PBE0-D3(BJ) gives gaseous BF3(py) (py: pyridine) a central-atom-to-ligand B-F distance of 1.372 Å, a central-atom-to-ligand B-N distance of 1.656 Å, an intrinsic atomic orbital charge on the central B of 0.87 e and a QTAIM atomic charge q(B) at the central atom of 2.45 e.